LDA run on Cd1 S3 Sn2 (Imm2, orthorhombic), two-dimensional crystal, 2 layers (remark: doubtful) finished: density of states within about 0.2 eV of the Fermi level = 0.053 states/eV per atom
optB88-vdW run on Ag2 Au3 In4 (P3m1, trigonal), neutral indium antisite on the silver site (InAg) (10-fold site), 36-atom cell, from the pure elements (remark: doubtful: it includes the strain energy of another functional's geometry) finished: defect formation energy = -0.4 eV
PBEsol run on Co1 Pt5 (P4/mmm, tetragonal) (remark: without LO-TO splitting) finished: top optical phonon = 250 cm⁻¹
PET-OMat-S (machine-learned potential) run on Ag2 Sr1 Te2 (P-3m1, trigonal) finished: volume = 30 Å³ per atom
r2SCAN run on Ag1 Cu1 F6 (R-3, rhombohedral), gold-on-copper substitution (AuCu), 1 in 4 (remark: doubtful: two programs disagree under PBEsol) finished: largest spin moment on one atom = 1.027 μB
PBEsol run on ordered W0.75Mo0.25 (P4/nmm, tetragonal), (100)-oriented surface, 7.9 Å film finished: work function = 4.2 eV
MACE-MPA-0 (machine-learned potential) run on Al1 Ba1 Si2 Zn1 (I-4m2, tetragonal), (100)-oriented surface, 4.4 Å film finished: surface energy = 0.7 J/m²
HSE06 run on Be2 P2 Sr1 (I4/mmm, tetragonal), (101)-oriented surface, 10.5 Å film finished: ionization potential = 5.2 eV
SG4 run on Ca3 Li3 Sn1 Zn5 (Imm2, orthorhombic) (remark: doubtful: the cell and its end members may not have kept one structure) finished: energy of mixing from Ca6Zn5Sn and Li6Zn5Sn in the Immm structure = 57.64 meV/atom
r2SCAN run on Rh1 Y1 Zn1, (10-10) thin film, about 12 Å thick (on the ordered crystal's own axes), with Pd for the outermost Rh (remark: doubtful) finished: density of states within about 0.2 eV of the Fermi level = 0.493 states/eV per atom
PBEsol run on ordered BaHf0.5Zr0.5O3 (Fm-3m, cubic) finished: volume = 14 Å³ per atom
r2SCAN+rVV10 run on Bi2 Ge1 S4 (R-3m, rhombohedral), two-dimensional crystal, 1 layer finished: calculated band gap = 1.1 eV
HSE06 run on Pb1 S1 (P6_3/mmc, hexagonal) finished: calculated smallest direct gap = 0.209 eV [experiment: Pb1 S1 (rocksalt, Fm-3m): smallest direct gap 0.41 eV (300 K, direct)]
HSE06 run on Ir2 Np1 Si2 (P4/nmm, tetragonal) (remark: not the ground state) finished: density of states within about 0.2 eV of the Fermi level = 0.500 states/eV per atom, spin polarisation near the Fermi level = 16.95 %, largest spin moment on one atom = 3.583 μB
PBEsol run on ordered In0.5Ga0.25Al0.25Te (I-42m, tetragonal) finished: calculated gap between filled and empty levels = 0.000 eV
PBEsol+DMFT run on Rb2Mn3S4 (Ibam) (remark: not the ground state) finished: largest lasting moment of a d shell in the paramagnet = 4.755 μB, largest instantaneous moment of a d shell = 4.781 μB
PBEsol run on Mn2 S4 V1 (C2/m, monoclinic), (001)-oriented surface, 5.2 Å film finished: net moment = 0.5 μB per atom
HSE06 run on alpha-GeTe (R3m), Cr substituting for Ge, 12.5% Cr finished: calculated gap between filled and empty levels = 0.000 eV, net spin moment of the cell = 4 μB, largest spin moment on one atom = 4.056 μB
MS-PBEl run on Cu1 Rh5 (P4/mmm, tetragonal), (101)-oriented surface, 10.4 Å film finished: density of states within about 0.2 eV of the Fermi level = 1.393 states/eV per atom
rev-vdW-DF2 run on Cu1 Li5 O4, (100) thin film, about 10 Å thick (on the ordered crystal's own axes), with K for the outermost Li finished: ionization potential = 1.8 eV
HISS run on Ca1 Ge2 Rh1 (C2/m, monoclinic), neutral rhodium-site vacancy (VRh), 32-atom cell finished: density of states within about 0.4 eV of the Fermi level = 0.347 states/eV per atom
PBEsol run on AgZn2MnS4 (I-42m), Ga substituting for Zn, 1 in 8 finished: density of states within about 0.4 eV of the Fermi level = 0.267 states/eV per atom, spin polarisation near the Fermi level = 99.32 %, net spin moment of the cell = 17 μB, largest spin moment on one atom = 3.682 μB
r2SCAN run on Bi1 Sb2 Sc1 Te6 (Cm, monoclinic), neutral antimony-site vacancy (VSb) (site 2 of 2), 30-atom cell, from the pure elements (remark: doubtful: it includes the strain energy of another functional's geometry) finished: defect formation energy = 1.5 eV
optB88-vdW run on ordered ScPtGa1.5Al0.5 (Cm, monoclinic), (010)-oriented surface, 6.3 Å film finished: work function = 4.6 eV